Relaxed structures from a DFT study of the reaction O-SiH2(NEt2)* + H2 → O-SiH3* + HNEt2 (co-reactant's ligand exchange; following O-H* + SiH2(NEt2)2 → O-SiH2(NEt2)* + HNEt2; the grafted Si is bonded to one O of the surface) on α-cristobalite SiO2(101) with 4.9 single silanols per nm²

They can include metastable forms, forms that only their symmetry keeps from distorting, and reference structures, such as a clean host or a free molecule. Many lattices were held, and may come from another functional. Learned potentials proposed many of the starting structures, and made any amorphous part.

A slab (18 H, 64 O and 33 Si atoms), relaxed in r2SCAN+rVV10 with the first 40 atoms held:
115
Lattice="12.8567 0 0 -2.0524 12.6918 0 0 0 27.5" pbc="T T F"
H 7.08 2.814 6
H 3.353 5.987 6
H -0.375 9.16 6
H 8.755 12.333 6
H 1.73 0.184 6.474
H 10.859 3.357 6.474
H 7.132 6.53 6.474
H 3.405 9.703 6.474
O 5.86 1.102 7.332
O 2.133 4.275 7.332
O 11.262 7.448 7.332
O 7.535 10.621 7.332
Si 6.589 2.542 7.355
Si 2.862 5.715 7.355
Si -0.866 8.888 7.355
Si 8.264 12.061 7.355
Si 2.254 0.294 7.843
O 9.266 0.518 7.774
Si 11.383 3.467 7.843
O 5.539 3.691 7.774
Si 7.656 6.64 7.843
O 1.812 6.864 7.774
Si 3.929 9.813 7.843
O 10.942 10.037 7.774
O 0 2.816 7.898
O 9.129 5.989 7.898
O 5.402 9.162 7.898
O 1.675 12.335 7.898
Si 5.232 0.017 8.345
O 2.383 1.84 8.29
Si 1.505 3.19 8.345
O 11.512 5.013 8.29
Si 10.634 6.363 8.345
O 7.785 8.186 8.29
Si 6.907 9.536 8.345
O 4.058 11.358 8.29
O 7.806 2.577 8.414
O 4.078 5.75 8.414
O 0.351 8.923 8.414
O 9.48 12.096 8.414
Si 9.107 1.721 8.852
O 10.409 2.676 8.865
Si 5.378 4.891 8.853
O 6.68 5.848 8.865
Si 1.651 8.065 8.854
O 2.954 9.02 8.867
Si 10.779 11.238 8.854
O -0.773 12.192 8.867
O 5.258 0.652 9.827
O 1.531 3.836 9.821
O 10.666 7.011 9.819
O 6.901 10.169 9.832
O 5.186 4.302 10.346
O 8.925 1.151 10.353
O 1.45 7.492 10.353
O 10.572 10.669 10.352
O 0.082 2.165 11.233
O 9.172 5.366 11.216
O 1.742 11.68 11.24
Si 4.581 0.406 11.265
Si 0.857 3.588 11.261
Si 9.977 6.773 11.252
O 5.453 8.535 11.296
Si 6.249 9.945 11.291
O 3.559 1.615 11.589
O -0.168 4.791 11.59
O 8.971 7.991 11.574
O 5.251 11.17 11.638
Si 9.405 1.39 11.882
Si 5.658 4.521 11.882
Si 1.923 7.69 11.891
Si 11.054 10.872 11.886
O 10.868 0.768 12.147
O 7.133 3.917 12.135
O 3.39 7.07 12.128
O -0.33 10.253 12.104
O 9.53 2.959 12.242
O 5.773 6.089 12.24
O 2.044 9.256 12.276
O -1.673 12.437 12.268
O 5.732 0.429 12.402
Si 12.419 1.133 12.379
O 2.017 3.613 12.389
Si 8.675 4.324 12.361
O 11.129 6.774 12.389
Si 4.931 7.459 12.4
O 7.428 9.966 12.399
Si 1.211 10.634 12.366
Si 3.334 2.738 12.738
Si -0.406 5.91 12.741
Si 8.742 9.089 12.746
O 8.342 0.633 12.838
O 4.609 3.73 12.831
O 0.863 6.909 12.835
O 10.011 10.09 12.844
Si 5.031 12.311 12.768
O -0.201 1.828 13.836
O 8.904 5.021 13.819
O 1.409 11.327 13.833
O 5.108 8.073 13.892
O 8.413 8.334 14.149
H 0.708 1.789 14.17
O 2.981 2.006 14.151
H 9.809 4.972 14.162
O -0.762 5.178 14.153
H 6.014 8.168 14.216
O 4.777 11.641 14.212
H 3.339 1.12 14.288
H -0.392 4.3 14.305
H 8.726 7.426 14.251
H 2.259 11.159 14.257
H 6.699 10.309 15.288
Si 5.524 11.151 15.596
H 4.53 10.378 16.37
H 5.952 12.34 16.367

A slab (18 H, 64 O and 33 Si atoms), relaxed in r2SCAN+rVV10 with the first 40 atoms held:
115
Lattice="12.8567 0 0 -2.0524 12.6918 0 0 0 27.5" pbc="T T F"
H 7.08 2.814 6
H 3.353 5.987 6
H -0.375 9.16 6
H 8.755 12.333 6
H 1.73 0.184 6.474
H 10.859 3.357 6.474
H 7.132 6.53 6.474
H 3.405 9.703 6.474
O 5.86 1.102 7.332
O 2.133 4.275 7.332
O 11.262 7.448 7.332
O 7.535 10.621 7.332
Si 6.589 2.542 7.355
Si 2.862 5.715 7.355
Si -0.866 8.888 7.355
Si 8.264 12.061 7.355
Si 2.254 0.294 7.843
O 9.266 0.518 7.774
Si 11.383 3.467 7.843
O 5.539 3.691 7.774
Si 7.656 6.64 7.843
O 1.812 6.864 7.774
Si 3.929 9.813 7.843
O 10.942 10.037 7.774
O 0 2.816 7.898
O 9.129 5.989 7.898
O 5.402 9.162 7.898
O 1.675 12.335 7.898
Si 5.232 0.017 8.345
O 2.383 1.84 8.29
Si 1.505 3.19 8.345
O 11.512 5.013 8.29
Si 10.634 6.363 8.345
O 7.785 8.186 8.29
Si 6.907 9.536 8.345
O 4.058 11.358 8.29
O 7.806 2.577 8.414
O 4.078 5.75 8.414
O 0.351 8.923 8.414
O 9.48 12.096 8.414
Si 9.108 1.721 8.85
O 10.409 2.677 8.864
Si 5.378 4.891 8.853
O 6.679 5.848 8.865
Si 1.65 8.066 8.855
O 2.954 9.02 8.867
Si 10.776 11.238 8.851
O -0.773 12.189 8.868
O 5.257 0.629 9.838
O 1.538 3.837 9.821
O 10.67 7.014 9.818
O 6.908 10.17 9.831
O 5.189 4.3 10.346
O 10.54 10.667 10.343
O 8.936 1.152 10.351
O 1.447 7.507 10.36
O 0.124 2.135 11.228
O 9.183 5.356 11.202
Si 4.606 0.401 11.293
Si 0.874 3.571 11.261
Si 9.984 6.763 11.25
O 5.452 8.541 11.287
Si 6.257 9.948 11.289
O 1.742 11.689 11.299
O 3.592 1.62 11.606
O -0.17 4.758 11.595
O 8.972 7.972 11.584
O 5.267 11.176 11.637
Si 9.425 1.39 11.877
Si 5.67 4.525 11.878
Si 1.92 7.682 11.901
Si 11.049 10.846 11.869
O -0.338 10.2 12.027
O 10.891 0.768 12.134
O 7.145 3.917 12.128
O 3.393 7.071 12.12
O 9.55 2.96 12.238
O 5.784 6.095 12.225
O 2.022 9.239 12.336
O -1.66 12.405 12.271
O 5.762 0.426 12.422
Si 12.445 1.11 12.374
O 2.034 3.612 12.389
Si 8.687 4.319 12.353
O 11.139 6.756 12.385
Si 4.935 7.461 12.388
O 7.434 9.956 12.399
Si 1.181 10.617 12.375
Si 3.355 2.747 12.747
Si -0.403 5.882 12.74
O 8.364 0.641 12.831
O 4.624 3.745 12.839
O 0.87 6.875 12.836
Si 8.742 9.075 12.751
O 10.02 10.067 12.846
Si 5.066 12.306 12.783
O -0.172 1.807 13.83
O 8.914 5.024 13.809
O 1.329 11.342 13.832
O 5.108 8.069 13.881
H 0.74 1.779 14.156
O 2.996 2.023 14.164
H 9.819 4.976 14.152
O -0.762 5.155 14.154
H 6.012 8.167 14.211
O 8.407 8.329 14.158
O 4.906 11.633 14.221
H 3.396 1.16 14.326
H -0.41 4.268 14.297
H 8.702 7.414 14.254
H 1.546 10.779 14.581
H 3.424 10.088 15.593
Si 4.685 10.869 15.637
H 5.821 9.968 15.92
H 4.576 11.88 16.714

A slab (18 H, 64 O and 33 Si atoms), relaxed in r2SCAN+rVV10 with the first 40 atoms held:
115
Lattice="12.8567 0 0 -2.0524 12.6918 0 0 0 27.5" pbc="T T F"
H 7.08 2.814 6
H 3.353 5.987 6
H -0.375 9.16 6
H 8.755 12.333 6
H 1.73 0.184 6.474
H 10.859 3.357 6.474
H 7.132 6.53 6.474
H 3.405 9.703 6.474
O 5.86 1.102 7.332
O 2.133 4.275 7.332
O 11.262 7.448 7.332
O 7.535 10.621 7.332
Si 6.589 2.542 7.355
Si 2.862 5.715 7.355
Si -0.866 8.888 7.355
Si 8.264 12.061 7.355
Si 2.254 0.294 7.843
O 9.266 0.518 7.774
Si 11.383 3.467 7.843
O 5.539 3.691 7.774
Si 7.656 6.64 7.843
O 1.812 6.864 7.774
Si 3.929 9.813 7.843
O 10.942 10.037 7.774
O 0 2.816 7.898
O 9.129 5.989 7.898
O 5.402 9.162 7.898
O 1.675 12.335 7.898
Si 5.232 0.017 8.345
O 2.383 1.84 8.29
Si 1.505 3.19 8.345
O 11.512 5.013 8.29
Si 10.634 6.363 8.345
O 7.785 8.186 8.29
Si 6.907 9.536 8.345
O 4.058 11.358 8.29
O 7.806 2.577 8.414
O 4.078 5.75 8.414
O 0.351 8.923 8.414
O 9.48 12.096 8.414
Si 9.108 1.721 8.851
O 10.41 2.677 8.864
Si 5.378 4.891 8.853
O 6.68 5.849 8.866
Si 1.65 8.065 8.855
O 2.954 9.021 8.868
Si 10.776 11.238 8.85
O -0.772 12.187 8.868
O 5.256 0.633 9.838
O 1.541 3.835 9.822
O 10.674 7.015 9.817
O 6.905 10.167 9.832
O 5.189 4.299 10.345
O 10.532 10.666 10.341
O 8.938 1.154 10.353
O 1.449 7.5 10.357
O 0.134 2.127 11.228
O 9.189 5.351 11.196
Si 9.989 6.759 11.249
Si 4.608 0.405 11.294
Si 0.879 3.566 11.262
O 5.455 8.543 11.303
Si 6.262 9.947 11.295
O 1.757 11.686 11.3
O 3.59 1.618 11.614
O -0.168 4.751 11.595
O 8.974 7.965 11.585
O 5.277 11.178 11.644
Si 9.431 1.392 11.878
Si 5.674 4.527 11.876
Si 1.922 7.676 11.897
Si 11.048 10.839 11.863
O -0.339 10.188 12.004
O 10.896 0.768 12.134
O 7.149 3.916 12.122
O 3.396 7.066 12.118
O 9.556 2.961 12.242
O 5.788 6.096 12.223
Si 8.691 4.32 12.35
O 2.019 9.235 12.325
O -1.657 12.396 12.271
O 5.766 0.435 12.422
Si 12.452 1.104 12.373
O 2.037 3.609 12.393
O 11.143 6.751 12.383
Si 4.935 7.459 12.399
O 7.446 9.955 12.397
Si 1.178 10.611 12.359
Si -0.4 5.876 12.74
O 8.37 0.645 12.834
Si 3.36 2.75 12.753
O 4.631 3.745 12.838
O 0.873 6.87 12.834
Si 8.748 9.068 12.754
O 10.029 10.057 12.847
Si 5.07 12.312 12.782
O -0.161 1.799 13.83
O 8.913 5.032 13.803
O 1.316 11.346 13.812
O 5.094 8.051 13.898
H 9.817 4.984 14.149
H 0.753 1.773 14.152
O 3.006 2.04 14.178
O -0.758 5.151 14.155
H 8.677 7.395 14.24
H 5.992 8.218 14.212
O 8.419 8.323 14.161
O 4.915 11.626 14.224
H -0.411 4.261 14.294
H 3.461 1.215 14.384
H 1.235 10.794 14.595
Si 4.112 11.565 15.643
H 3.301 10.327 15.716
H 5.266 0.048 15.777
H 5.095 11.572 16.746

A slab (18 H, 64 O and 33 Si atoms), relaxed in r2SCAN+rVV10 with the first 40 atoms held:
115
Lattice="12.8567 0 0 -2.0524 12.6918 0 0 0 27.5" pbc="T T F"
H 7.08 2.814 6
H 3.353 5.987 6
H -0.375 9.16 6
H 8.755 12.333 6
H 1.73 0.184 6.474
H 10.859 3.357 6.474
H 7.132 6.53 6.474
H 3.405 9.703 6.474
O 5.86 1.102 7.332
O 2.133 4.275 7.332
O 11.262 7.448 7.332
O 7.535 10.621 7.332
Si 6.589 2.542 7.355
Si 2.862 5.715 7.355
Si -0.866 8.888 7.355
Si 8.264 12.061 7.355
Si 2.254 0.294 7.843
O 9.266 0.518 7.774
Si 11.383 3.467 7.843
O 5.539 3.691 7.774
Si 7.656 6.64 7.843
O 1.812 6.864 7.774
Si 3.929 9.813 7.843
O 10.942 10.037 7.774
O 0 2.816 7.898
O 9.129 5.989 7.898
O 5.402 9.162 7.898
O 1.675 12.335 7.898
Si 5.232 0.017 8.345
O 2.383 1.84 8.29
Si 1.505 3.19 8.345
O 11.512 5.013 8.29
Si 10.634 6.363 8.345
O 7.785 8.186 8.29
Si 6.907 9.536 8.345
O 4.058 11.358 8.29
O 7.806 2.577 8.414
O 4.078 5.75 8.414
O 0.351 8.923 8.414
O 9.48 12.096 8.414
Si 10.776 11.238 8.85
Si 9.109 1.721 8.851
O 10.41 2.677 8.865
Si 5.379 4.892 8.853
O 6.68 5.849 8.865
Si 1.65 8.065 8.854
O 2.954 9.021 8.869
O -0.772 12.188 8.869
O 5.253 0.633 9.838
O 1.539 3.834 9.823
O 10.672 7.018 9.817
O 6.906 10.169 9.832
O 5.195 4.3 10.345
O 10.535 10.661 10.339
O 8.94 1.152 10.352
O 1.447 7.493 10.353
O 0.132 2.132 11.235
O 9.194 5.354 11.199
Si 9.991 6.764 11.25
Si 4.608 0.412 11.297
Si 0.879 3.569 11.266
O 5.458 8.547 11.306
Si 6.265 9.95 11.296
O 1.756 11.694 11.311
O 3.595 1.629 11.62
O -0.165 4.755 11.602
O 8.975 7.968 11.589
O 5.279 11.181 11.648
Si 9.437 1.392 11.876
Si 5.683 4.531 11.874
Si 1.928 7.673 11.89
Si 11.055 10.837 11.86
O -0.333 10.184 12.003
O 10.9 0.763 12.133
O 7.155 3.918 12.124
O 3.4 7.058 12.107
O 9.562 2.961 12.236
O 5.798 6.101 12.22
O 2.031 9.233 12.308
O -1.649 12.395 12.261
O 5.772 0.444 12.419
Si 12.456 1.1 12.375
O 2.038 3.612 12.396
Si 8.698 4.32 12.351
O 11.147 6.758 12.382
Si 4.937 7.458 12.396
O 7.45 9.96 12.397
Si 1.184 10.605 12.36
Si -0.397 5.885 12.741
O 8.375 0.649 12.835
Si 3.365 2.762 12.757
O 4.637 3.756 12.839
O 0.88 6.875 12.834
Si 8.752 9.073 12.755
O 10.034 10.06 12.846
Si 5.073 12.318 12.781
O -0.159 1.781 13.836
O 8.923 5.024 13.806
O 1.325 11.317 13.823
O 5.081 8.045 13.899
H 9.829 4.984 14.147
H 0.753 1.75 14.162
O 3.013 2.065 14.188
O -0.762 5.172 14.161
H 5.973 8.228 14.219
O 8.424 8.335 14.166
O 4.908 11.636 14.226
H -0.379 4.304 14.334
H 8.684 7.409 14.251
H 3.532 1.297 14.452
H 1.246 10.753 14.597
Si 4.111 11.69 15.648
H 5.257 0.176 15.689
H 3.31 10.457 15.826
H 5.093 11.798 16.748

A slab (18 H, 64 O and 33 Si atoms), relaxed in r2SCAN+rVV10 with the first 40 atoms held:
115
Lattice="12.8567 0 0 -2.0524 12.6918 0 0 0 27.5" pbc="T T F"
H 7.08 2.814 6
H 3.353 5.987 6
H -0.375 9.16 6
H 8.755 12.333 6
H 1.73 0.184 6.474
H 10.859 3.357 6.474
H 7.132 6.53 6.474
H 3.405 9.703 6.474
O 5.86 1.102 7.332
O 2.133 4.275 7.332
O 11.262 7.448 7.332
O 7.535 10.621 7.332
Si 6.589 2.542 7.355
Si 2.862 5.715 7.355
Si -0.866 8.888 7.355
Si 8.264 12.061 7.355
Si 2.254 0.294 7.843
O 9.266 0.518 7.774
Si 11.383 3.467 7.843
O 5.539 3.691 7.774
Si 7.656 6.64 7.843
O 1.812 6.864 7.774
Si 3.929 9.813 7.843
O 10.942 10.037 7.774
O 0 2.816 7.898
O 9.129 5.989 7.898
O 5.402 9.162 7.898
O 1.675 12.335 7.898
Si 5.232 0.017 8.345
O 2.383 1.84 8.29
Si 1.505 3.19 8.345
O 11.512 5.013 8.29
Si 10.634 6.363 8.345
O 7.785 8.186 8.29
Si 6.907 9.536 8.345
O 4.058 11.358 8.29
O 7.806 2.577 8.414
O 4.078 5.75 8.414
O 0.351 8.923 8.414
O 9.48 12.096 8.414
Si 9.109 1.721 8.85
O 10.409 2.678 8.865
Si 5.378 4.891 8.854
O 6.68 5.848 8.866
Si 1.65 8.066 8.856
O 2.954 9.021 8.867
Si 10.776 11.238 8.851
O -0.773 12.188 8.868
O 5.263 0.629 9.839
O 1.536 3.833 9.823
O 10.669 7.013 9.819
O 6.911 10.169 9.83
O 5.188 4.301 10.347
O 10.534 10.666 10.341
O 8.936 1.151 10.35
O 1.451 7.51 10.362
O 0.117 2.136 11.232
O 9.185 5.351 11.203
Si 4.603 0.392 11.288
Si 0.873 3.568 11.264
Si 9.984 6.76 11.251
O 5.458 8.534 11.284
Si 6.258 9.943 11.287
O 1.737 11.681 11.276
O 3.59 1.611 11.605
O -0.164 4.759 11.601
O 8.97 7.967 11.587
O 5.264 11.168 11.631
Si 9.421 1.387 11.878
Si 5.667 4.521 11.88
Si 1.921 7.687 11.903
Si 11.045 10.844 11.866
O -0.342 10.198 12.016
O 10.886 0.763 12.138
O 7.143 3.915 12.127
O 3.394 7.078 12.128
O 9.546 2.956 12.242
O 5.779 6.09 12.234
O 2.022 9.245 12.338
O -1.663 12.403 12.268
O 5.751 0.404 12.428
Si 12.441 1.107 12.376
O 2.035 3.602 12.391
Si 8.686 4.316 12.354
O 11.139 6.755 12.385
Si 4.938 7.461 12.391
O 7.435 9.954 12.397
Si 1.175 10.62 12.363
Si 3.355 2.736 12.748
Si -0.401 5.886 12.744
O 8.354 0.638 12.827
O 4.624 3.735 12.839
O 0.871 6.881 12.838
Si 8.741 9.073 12.752
O 10.019 10.063 12.845
Si 5.063 12.295 12.78
O -0.176 1.798 13.834
O 8.911 5.022 13.809
O 1.312 11.355 13.816
O 5.121 8.078 13.881
H 0.737 1.768 14.16
O 3.003 2.007 14.164
H 9.816 4.974 14.152
O -0.761 5.164 14.16
H 6.028 8.174 14.203
O 8.403 8.33 14.16
O 4.931 11.61 14.219
H 3.378 1.129 14.305
H -0.397 4.284 14.313
H 8.698 7.416 14.26
H 1.628 10.811 14.545
H 3.253 10.085 15.402
Si 4.483 10.896 15.607
H 5.564 10.021 16.098
H 4.184 11.943 16.611
